{"compound": "LiTlGe", "space_group": "P63mc", "system": "(10-10) surface, 11.7 Å film", "method": "DFT (PBE)", "remark": "doubtful: it includes the strain energy of another functional's geometry", "surface energy [J/m2]": 0.32}
{"compound": "orthorhombic aluminium hydride(0 1 0) slab", "space_group": "Pnnm, no. 58", "system": "film thickness 3.7 Å", "method": "DFT (PBEsol)", "surface energy [J/m2]": 0.51}
{"compound": "CdCl2", "space_group": "Pnnm", "system": "(001) surface, 7.8 Å film", "method": "DFT (PBEsol)", "surface energy [J/m2]": 0.23}
{"compound": "monoclinic Ni3Sn2Sb2 (nickel tin antimonide)", "space_group": "C2/m, no. 12", "system": "(1 1 0) face, film thickness 11.4 Å", "method": "PW91", "surface energy [J/m2]": 0.93}
{"compound": "B11 AgTi(1 0 0) slab", "system": "film thickness 8.6 Å", "method": "r2SCAN meta-GGA", "remark": "doubtful: it includes the strain energy of another functional's geometry", "surface energy [J/m2]": 1.80}
{"compound": "orthorhombic hafnium dioxide(0 0 1) slab", "space_group": "Pbca, no. 61", "system": "film thickness 15.1 Å", "method": "vdW-DF-cx", "remark": "doubtful: it includes the strain energy of another functional's geometry", "surface energy [J/m2]": 2.02}
{"compound": "BaCO3", "space_group": "Pnma", "system": "(001) surface, 4.4 Å film", "method": "PET-OMat-S+D3(BJ) (machine-learned potential)", "surface energy [J/m2]": 0.57}
{"compound": "orthorhombic Au-Ag compound AuAg3(0 0 1) slab", "space_group": "Pmmn, no. 59", "system": "film thickness 14.9 Å", "method": "PET-OMat-S (machine-learned potential)", "surface energy [J/m2]": 0.73}
{"compound": "tetragonal Hf-Ru-Ni compound Hf2RuNi(1 1 0) slab", "space_group": "P4/mmm, no. 123", "system": "film thickness 4.5 Å", "method": "DFT (PBE)", "surface energy [J/m2]": 1.66}
{"compound": "titania (anatase)", "system": "(1 1 0) face, film thickness 5.4 Å", "measured": "TiO2 (anatase, I41/amd): mean surface energy 0.7 J/m²", "method": "PBE+U", "remark": "doubtful: it includes the strain energy of another functional's geometry", "surface energy [J/m2]": 1.12}
{"compound": "tetragonal ordered Zr0.5Ti0.5O2(1 0 0) slab", "space_group": "I-4m2, no. 119", "system": "film thickness 7.8 Å", "method": "PBEsol+U", "remark": "doubtful: it includes the strain energy of another functional's geometry", "surface energy [J/m2]": 0.75}
{"compound": "monoclinic ordered Ga0.5Al0.5As(0 1 0) slab", "space_group": "Cm, no. 8", "system": "film thickness 6.0 Å", "method": "DFT (PBEsol)", "surface energy [J/m2]": 0.71}
{"compound": "orthorhombic ordered Hf0.2Ti0.8N(0 0 1) slab", "space_group": "Immm, no. 71", "system": "film thickness 22.9 Å", "method": "SevenNet-0 (machine-learned potential)", "surface energy [J/m2]": 2.45}
{"compound": "NaIn2", "space_group": "P6/mmm", "system": "(10-11) surface, 5.5 Å film", "method": "PBE+D3", "remark": "doubtful: it includes the strain energy of another functional's geometry", "surface energy [J/m2]": 0.53}
{"compound": "tetragonal tungsten silicide(0 0 1) slab", "space_group": "I4/mmm, no. 139", "system": "film thickness 7.8 Å", "method": "DFT (PBE)", "surface energy [J/m2]": 2.43}
{"compound": "trigonal ordered Cd0.5Hg0.5Te(11-20) slab", "space_group": "P3m1, no. 156", "system": "film thickness 9.2 Å", "method": "DFT (PBEsol)", "surface energy [J/m2]": 0.19}
{"compound": "monoclinic KAg3Se2 (potassium silver selenide)", "space_group": "C2/m, no. 12", "system": "(1 1 0) face, film thickness 8.5 Å", "method": "SevenNet-l3i5 (machine-learned potential)", "surface energy [J/m2]": 0.14}
{"compound": "tetragonal gadolinium oxyselenide(1 0 1) slab", "space_group": "I4/mmm, no. 139", "system": "film thickness 7.3 Å", "method": "MACE-MPA-0 (machine-learned potential)", "surface energy [J/m2]": 0.78}
{"compound": "Au2Ag", "space_group": "P-3m1", "system": "(0001) surface, 14.1 Å film", "method": "DFT (PBEsol)", "surface energy [J/m2]": 0.88}
{"compound": "hexagonal vanadium disilicide(0001) slab", "system": "film thickness 8.5 Å", "method": "DFT (PBEsol)", "remark": "doubtful: it includes the strain energy of another functional's geometry", "surface energy [J/m2]": 2.48}
{"compound": "orthorhombic Ta2NbC3 (tantalum niobium carbide)", "space_group": "Immm, no. 71", "system": "(0 0 1) face, film thickness 4.7 Å", "method": "DFT (PBE)", "remark": "doubtful: it includes the strain energy of another functional's geometry", "surface energy [J/m2]": 3.62}
{"compound": "cubic Ba2AgSb (barium silver antimonide)", "space_group": "Fm-3m, no. 225", "system": "(1 1 0) face, film thickness 5.8 Å", "method": "PW91", "remark": "doubtful: it includes the strain energy of another functional's geometry", "surface energy [J/m2]": 0.40}
{"compound": "cubic boron monoarsenide(1 1 0) slab", "system": "film thickness 5.1 Å", "method": "RPBE", "surface energy [J/m2]": 1.30}
{"compound": "theta-aluminium oxide(1 0 0) slab", "system": "film thickness 17.2 Å", "measured": "Al2O3 (phase not stated): mean surface energy 0.905 J/m² (face)", "method": "DFT (PBE)", "remark": "doubtful: it includes the strain energy of another functional's geometry", "surface energy [J/m2]": 0.59}
{"compound": "rhombohedral zinc silicon nitride(11-20) slab", "space_group": "R-3m, no. 166", "system": "film thickness 8.5 Å", "method": "MACE-MPA-0 (machine-learned potential)", "surface energy [J/m2]": 0.89}
{"compound": "HgZnTe2", "space_group": "P3m1", "system": "(11-20) surface, 8.9 Å film", "method": "PET-MAD-S 1.6 (machine-learned potential)", "surface energy [J/m2]": 0.20}
{"compound": "CuPt-ordered Ga2PAs", "space_group": "R3m", "system": "(11-20) surface, 5.9 Å film", "method": "MACE-MPA-0 (machine-learned potential)", "surface energy [J/m2]": 0.64}
{"compound": "In6Al", "space_group": "C2/m", "system": "(110) surface, 9.6 Å film", "method": "DFT (PBE)", "surface energy [J/m2]": 0.32}
{"compound": "rhombohedral ordered Sc0.5Al0.5N(11-20) slab", "space_group": "R3m, no. 160", "system": "film thickness 6.6 Å", "method": "r2SCAN meta-GGA", "surface energy [J/m2]": 1.59}
{"compound": "rutile molybdenum(IV) oxide(1 0 0) slab", "system": "film thickness 11.7 Å", "method": "AM05", "remark": "doubtful: it includes the strain energy of another functional's geometry", "surface energy [J/m2]": 1.18}
{"compound": "4H-Ag", "space_group": "P63/mmc", "system": "(0001) surface, 4.7 Å film", "measured": "Ag (Fm-3m): mean surface energy 1.1 J/m²", "method": "DFT (PBEsol)", "surface energy [J/m2]": 1.00}
{"compound": "IrO2", "space_group": "P42/mnm", "system": "(001) surface, 4.8 Å film", "method": "DFT (PBEsol)", "remark": "doubtful: it includes the strain energy of another functional's geometry", "surface energy [J/m2]": 2.91}